DFT results

We ran PBE on orthorhombic vanadium oxydibromide (space group Imm2) and found that its total magnetic moment per atom is 0.0 μB/atom.
We ran r2SCAN on monoclinic cobalt(II) iodate (space group P21) and found that its total magnetic moment per atom is 0.3 μB/atom.
When rhombohedral KMnWF6 (space group R3) is calculated with r²SCAN+U, the total magnetic moment per atom is 0.2 μB/atom.
When hexagonal Zr2ZnB2 (space group P63/mmc) is calculated with r2SCAN, the total magnetic moment per atom is 0.0 μB/atom.
When cubic UCo3 (space group Pm-3m) is calculated with r2SCAN, the total magnetic moment per atom is 0.2 μB/atom.
We ran r²SCAN+D4 on orthorhombic dichlorine tetroxide (space group P212121) and found that its total magnetic moment per atom is 0.0 μB/atom.
We ran r2SCAN on hexagonal CuAl (space group P63/mmc) and found that its total magnetic moment per atom is 0.0 μB/atom.
When Zr2CoH5 (space group I4cm) is calculated with r2SCAN, the total magnetic moment per atom is 0.2 μB/atom.
When NaMn2As2 (space group P4/nmm) is calculated with r2SCAN, the total magnetic moment per atom is 0.0 μB/atom.
We ran r²SCAN+U+rVV10 on W2HI2Br3 (space group Ama2) and found that its total magnetic moment per atom is 0.8 μB/atom.
We ran PBE on trigonal lead fluorosilicate (space group P312) and found that its total magnetic moment per atom is 0.0 μB/atom.
When trigonal thallium nitrite (space group P3121) is calculated with r²SCAN+rVV10, the total magnetic moment per atom is 0.0 μB/atom.
We ran r2SCAN on orthorhombic magnesium orthosilicate (space group Imma) and found that its total magnetic moment per atom is 0.0 μB/atom.
When Li4MgP2 (space group R3m) is calculated with LAK, the total magnetic moment per atom is 0.0 μB/atom.
When Y2C2Te (space group C2/m) is calculated with r2SCAN, the total magnetic moment per atom is 0.0 μB/atom.
When tetragonal SrZn2P2 (space group I4/mmm) is calculated with r2SCAN, the total magnetic moment per atom is 0.0 μB/atom.